Calculated properties

We ran r²SCAN on Fe₈Al₂Si (space group C2/m, No. 12) and found that its shortest Fe–Fe bond length is 2.40 Å, its minimum Fe–Si interatomic distance is 2.46 Å and its minimum Fe–Al interatomic distance is 2.50 Å. We ran r2SCAN+rVV10 on NaB₃H₈ (space group Pmmn, No. 59) and found that its minimum B–H interatomic distance is 1.20 Å and its minimum Na–H interatomic distance is 2.31 Å. We ran r²SCAN on ScNbFe₂ (space group Fm-3m, No. 225) and found that its minimum Nb–Fe interatomic distance is 2.68 Å and its minimum Sc–Fe interatomic distance is 2.68 Å. We ran r2SCAN+rVV10 on Rb₄CaCl₆ (space group R-3c, No. 167) and found that its minimum Ca–Cl interatomic distance is 2.73 Å and its minimum Rb–Cl interatomic distance is 3.21 Å. We ran r²SCAN on RhIn₂Sn (space group Cmcm, No. 63) and found that its minimum Rh–Sn interatomic distance is 2.77 Å and its minimum Rh–In interatomic distance is 2.78 Å. We ran r2SCAN+rVV10 on Rb₄BiF (space group Cmcm, No. 63) and found that its minimum Rb–F interatomic distance is 2.69 Å and its minimum Rb–Bi interatomic distance is 3.80 Å. We ran r2SCAN+rVV10 on LaPd₂Bi₂ (space group P2₁/m, No. 11) and found that its minimum Pd–Bi interatomic distance is 2.65 Å and its minimum La–Pd interatomic distance is 3.11 Å. When ordered W₀.₇₅Mo₀.₂₅ (space group P2/m, No. 10) is calculated with r²SCAN, the minimum W–Mo interatomic distance is 2.74 Å and the shortest W–W bond length is 2.74 Å. We ran r2SCAN+rVV10 on Na3TlPa2Se6 (space group C2/m) and found that its minimum Pa–Se interatomic distance is 2.71 Å, its minimum Na–Se interatomic distance is 2.91 Å and its minimum Tl–Se interatomic distance is 3.18 Å. When CaBiUO2 (space group I4mm) is calculated with r²SCAN, the minimum U–O interatomic distance is 2.20 Å, the minimum Ca–O interatomic distance is 2.35 Å and the minimum Ca–Bi interatomic distance is 3.54 Å. When CsCuC₂ (space group P4₂/mmc, No. 131) is calculated with r²SCAN, the shortest C–C bond length is 1.25 Å, the minimum Cu–C interatomic distance is 1.83 Å and the minimum Cs–C interatomic distance is 3.44 Å. When FeCoRh₂ (space group I-4m2, No. 119) is calculated with r²SCAN, the minimum Co–Rh interatomic distance is 2.60 Å and the minimum Fe–Rh interatomic distance is 2.60 Å. When Ag₅CuF₈ (space group Cm, No. 8) is calculated with r2SCAN+U, the minimum Cu–F interatomic distance is 1.91 Å and the minimum Ag–F interatomic distance is 2.12 Å. We ran r²SCAN on DyMnSn₂ (space group Pbam, No. 55) and found that its minimum Mn–Sn interatomic distance is 2.75 Å, its shortest Sn–Sn bond length is 2.85 Å and its minimum Dy–Sn interatomic distance is 3.02 Å. When Na₆SnCl₈ (space group Fm-3m, No. 225) is calculated with r2SCAN+rVV10, the minimum Na–Cl interatomic distance is 2.81 Å and the minimum Sn–Cl interatomic distance is 2.82 Å. When RbSCl₃ (space group P-1, No. 2) is calculated with r2SCAN+rVV10, the minimum S–Cl interatomic distance is 2.07 Å and the minimum Rb–Cl interatomic distance is 3.19 Å. When Li3Pa3Se8 (space group R-3m) is calculated with r2SCAN+rVV10, the minimum Li–Se interatomic distance is 2.60 Å and the minimum Pa–Se interatomic distance is 2.80 Å. We ran r²SCAN on CaLa₂MgCo (space group P4/mmm, No. 123) and found that its minimum La–Co interatomic distance is 2.65 Å, its minimum Mg–Co interatomic distance is 2.69 Å and its minimum Ca–Mg interatomic distance is 3.75 Å. We ran r²SCAN on ScRhSi (space group P-62m) and found that its minimum Rh–Si interatomic distance is 2.47 Å and its minimum Sc–Si interatomic distance is 2.73 Å. When Na2LiBr3 (space group C2/m) is calculated with r2SCAN+rVV10, the minimum Li–Br interatomic distance is 2.78 Å and the minimum Na–Br interatomic distance is 2.86 Å. When Hg3Po2Br2 (space group I213) is calculated with r2SCAN+rVV10, the minimum Hg–Po interatomic distance is 2.79 Å and the minimum Hg–Br interatomic distance is 3.10 Å. We ran r2SCAN+rVV10 on C34H28CoN4O10 (space group P-1) and found that its minimum Co–O interatomic distance is 2.06 Å. We ran r²SCAN on LaPd₆Cu₆ (space group Immm, No. 71) and found that its shortest Cu–Cu bond length is 2.49 Å, its minimum Pd–Cu interatomic distance is 2.58 Å and its minimum La–Pd interatomic distance is 2.97 Å. We ran r²SCAN on U₃PuN₄ (space group Cmmm, No. 65) and found that its minimum U–N interatomic distance is 2.40 Å and its minimum Pu–N interatomic distance is 2.51 Å.